InGaZnO4 (P2/m), Si on Ga's site next to interstitial F, Ga and Zn ordered in rows, charge +1, spin 1/2, about C1 symmetry, nucleus: F with 1 Ga at 1.84 Å and 1 Zn at 1.95 Å, part of the defect, 2.29 Å from the atom with the most spin by HSE06 (remark: a lower, rearranged state exists; in a test radical the isotropic part was over 25% off the all-electron value) => isotropic part of the fluorine-19 hyperfine coupling 115 MHz, anisotropic ¹⁹F hyperfine constant b (A∥ = a + 2b) 69.1 MHz
4H-silicon carbide, B incorporated on the C sublattice adjacent to a F interstitial, 4H polytype, charge +1, spin 1/2, on the quasi-cubic site of C, about Cs symmetry, nucleus: F with 1 B at 1.43 Å and 1 Si at 1.68 Å, part of the defect, 1.43 Å from the atom with the most spin by DD-PBE0 on HSE06 geometries => isotropic part of the fluorine-19 hyperfine coupling 158 MHz, anisotropic ¹⁹F hyperfine constant b (A∥ = a + 2b) 72.6 MHz, integrated spin magnetization in the atom's Voronoi volume 0.047 electrons
monoclinic HfO2 (P21/c), N on O's site next to interstitial F, charge -1, spin 1/2, on the O site with 3 Hf at a mean 2.08 Å, about C1 symmetry, nucleus: F with 1 N at 2.15 Å, 3 Hf at 2.20 to 2.57 Å and 3 O at 2.34 to 2.46 Å, part of the defect, 2.15 Å from the atom with the most spin by DD-PBE0 on HSE06 geometries (remark: this charge is never the stable one) => isotropic part of the fluorine-19 hyperfine coupling 562 MHz, anisotropic ¹⁹F hyperfine constant b (A∥ = a + 2b) 150 MHz, integrated spin magnetization in the atom's Voronoi volume 0.084 electrons
α-quartz silicon dioxide (P3221, #154), F incorporated on the O sublattice adjacent to Sn incorporated on the Si sublattice, charge 0, spin 1/2, about C1 symmetry, nucleus: F with 1 Si at 1.58 Å, part of the defect, 2.9 Å from the atom with the most spin by PBEsol on HSE06 geometries (remark: in a test radical the isotropic part was over 25% off the all-electron value) => isotropic part of the fluorine-19 hyperfine coupling 8.65 MHz, anisotropic ¹⁹F hyperfine constant b (A∥ = a + 2b) 1.38 MHz